First-principles data

Au10 Bi1 Zn2 [P-1], neutral carbon interstitial (C_i), 26-atom cell by DFT-PBEsol → max. displacement of host atoms 0.305 angstrom
Ca2 N1 Sb1 Zn1 [P4/mmm], neutral nitrogen-site vacancy (V_N), 30-atom cell by DFT-r2SCAN → max. displacement of host atoms 0.122 angstrom
Ni4 Pd1 Pt1 [F-43m], neutral palladium-site vacancy (V_Pd), 24-atom cell by DFT-r2SCAN → max. displacement of host atoms 0.127 angstrom
Ga1 In2 Sb3 [P2_1], neutral oxygen interstitial (O_i), 24-atom cell by DFT-r2SCAN → max. displacement of host atoms 0.528 angstrom
As7 Ga1 In6 [I-4m2], neutral lithium interstitial (Li_i), 28-atom cell by DFT-r2SCAN → max. displacement of host atoms 0.091 angstrom
Au3 O6 Tl1 [C2/m], neutral interstitial thallium (Tl_i), 30-atom cell by r²SCAN+D3(BJ) → max. displacement of host atoms 0.427 angstrom
Mo1 S7 Se1 W3 [Pm], neutral interstitial tungsten (W_i), 24-atom cell by r²SCAN+rVV10 (remark: doubtful: the cells may differ in a second way, such as a distortion that only some of them made, so their differences needn't come from the stated change) → max. displacement of host atoms 1.079 angstrom
In3AlN4 [Pmn21], neutral N vacancy (site 2 of 4), 32-atom cell by DFT-r2SCAN → max. displacement of host atoms 0.156 angstrom
C1 Hf6 N5 [P2/m], neutral oxygen interstitial (O_i), 24-atom cell by DFT-r2SCAN → max. displacement of host atoms 0.291 angstrom
Sc8 Se1 [P-62m], neutral interstitial scandium (Sc_i), 27-atom cell by DFT-r2SCAN → max. displacement of host atoms 0.792 angstrom
Ge3 N8 Zr3 [Imm2], neutral lithium interstitial (Li_i), 28-atom cell by DFT-r2SCAN → max. displacement of host atoms 0.261 angstrom
La5CSe4 [I4], neutral H interstitial, 40-atom cell by DFT-r2SCAN → max. displacement of host atoms 0.126 angstrom
Sb1 Se2 Tl1 [P1], neutral antimony antisite on the selenium site (Sb_Se) (site 1 of 4), 32-atom cell by DFT-PBEsol → max. displacement of host atoms 0.170 angstrom
HgZn2Te3 [C2], neutral H interstitial, 24-atom cell by DFT-r2SCAN → max. displacement of host atoms 0.485 angstrom
Cd2 Mg2 Te5 Zn1 [Cm], neutral copper interstitial (Cu_i), 40-atom cell by DFT-r2SCAN → max. displacement of host atoms 0.178 angstrom
Ag1 Cu9 [Cmmm], neutral carbon interstitial (C_i), 50-atom cell by DFT-r2SCAN → max. displacement of host atoms 0.201 angstrom